First-principles data

Compound  Space group  Method  Result
In₄GaSn₄  P2/m  r2SCAN  total DOS at the Fermi energy calculated with SOC 0.50 per eV per atom
La₃Ir₂O  C2/c  r2SCAN  total DOS at the Fermi energy calculated with SOC 0.43 per eV per atom; spin-orbit-corrected cohesive energy E_coh 5.98 eV per atom